Simulation summary

PdY₂ in Pnma, point defect V_Y (q = 0), Y-rich chemical potential, lattice site 4c, frac. coords. [0.01, 0.25, 0.17] by r²SCAN → E_form 1.63 eV
Sc2CrFe3 in P63/mmc, neutral Sc vacancy, Sc-rich by r²SCAN → E_form 3.15 eV
Ga7BN8 in Cm, neutral N vacancy, site 4b at 0.08 0.28 0.53, N-rich by r²SCAN → E_form 3.05 eV
Mo2SeS3 in P3m1, neutral Mo vacancy, site 1b at 1/3 2/3 0.49, Mo-rich by r2SCAN+rVV10 → E_form 6.68 eV
bismuth iridate pyrochlore, point defect V_Bi (q = 0), in the bismuth-rich limit by r²SCAN → E_form 1.74 eV
Ba3TiO5 in I4/mcm, neutral O vacancy, site 4c at 0 0 0, O-rich by r²SCAN → E_form 6.17 eV
Ni₂Sc₃Si₃ in Cmcm, point defect V_Sc (q = 0), Sc-rich chemical potential, lattice site 4c, frac. coords. [0, 0.14, 0.25] by r²SCAN → E_form 3.42 eV
Ga₈As₇N in F4̄3m, point defect V_N (q = 0), in the nitrogen-rich limit by r²SCAN → E_form 1.52 eV